{"formula": "W2ZnO4", "sg": "Fd-3m, no. 227", "case": "(111) in-plane biaxial strain of -2.25%", "xc": "PET-MAD-S 1.6 (machine-learned potential)", "lowest ω_opt(Γ) (< 0 if imaginary) [cm^-1]": -479.8}
{"formula": "Cd4Zn2SeS3Te2", "sg": "C2, no. 5", "case": "(001) in-plane biaxial strain of -3%", "xc": "DFT (r2SCAN)", "lowest ω_opt(Γ) (< 0 if imaginary) [cm^-1]": 32.78}
{"formula": "HfTi2ZrN4", "sg": "P3m1", "xc": "hybrid DFT (HSE06)", "average DOS within approximately ±0.2 eV of the Fermi level [states/eV per atom]": 0.269}
{"formula": "MoMnFeAl", "sg": "P4mm, no. 99", "case": "(100) biaxial strain, ε∥ = +3.6%, ε⊥ = 0", "xc": "hybrid DFT (HSE06)", "calculated band gap [eV]": 0.00}
{"formula": "Ba2SSe", "sg": "P4/mmm, no. 123", "xc": "hybrid DFT (HSE06)", "calculated lowest direct band-gap energy E_dir [eV]": 2.984}
{"formula": "NaAgCdPbO4", "sg": "I-4, no. 82", "xc": "BEEF-vdW", "volume [Å³ per atom]": 17.9}
{"formula": "AcCuOTe", "sg": "P4/nmm, no. 129", "case": "(001) biaxial strain, ε∥ = +2%, ε⊥ = 0", "xc": "DFT (PBEsol)", "calculated lowest direct band-gap energy E_dir [eV]": 1.024}
{"formula": "PdCu3", "sg": "P63/mmc, no. 194", "xc": "DFT (LDA)", "ΔHf [eV per atom]": -0.09}